DFT results

Compound & Case & Theory & Remark & Result \\
\hline
Si3≡C• dangling bond near the SiO$_{2}$/4H-SiC polar-face interfaces, model 3 & 0.8 Å into the 4H-SiC from interface 2, the C face, (000-1), of 4H-SiC against SiO2, total charge 0, reaction: C• + H2 → C-H + H & LC-ωPBE & one path at one site in one model; the same calculation in HSE06 missed its lab check & E$_{TS}$ − E$_{IS}$ 0.12 eV; reverse activation energy 0.41 eV; reaction energy -0.29 eV \\
silicon dangling bond back-bonded to three silicon atoms near the interface of SiO$_{2}$ with Si(001) (model #3) & 0.8 Å into the Si from interface 2, total charge +1, reaction: Si-H + H on an anion → bare Si + H2 & r²SCAN & one path at one site in one model; the H2 is bound to the site; the reactants have a lower arrangement; the same calculation in HSE06 missed its lab check & E$_{TS}$ − E$_{IS}$ 0.18 eV; reaction energy -0.02 eV \\
SiO2 on Si0.75Ge0.25(001) strained to Si & Si dangling bond (backed by two Si and one Ge, a centre of the Pb family) near the interface, 0.9 Å into the Si0.75Ge0.25 from interface 1, total charge 0, reaction: Si-H → H in one of that atom's back bonds & RPBE & one path at one site in one model; the same calculation in HSE06 missed its lab check & E$_{TS}$ − E$_{IS}$ 1.61 eV; reverse activation energy 0.03 eV; reaction energy 1.58 eV \\
defect-free O site near the all-amorphous interface of SiO$_{2}$ on InGaZnO$_{4}$ & 4.3 Å into the amorphous InGaZnO4 from interface 2, total charge +1, reaction: O-H → H on another O, sought towards the channel's middle & HSE06 & one path at one site in one model; not checked against measurements & E$_{TS}$ − E$_{IS}$ 0.38 eV \\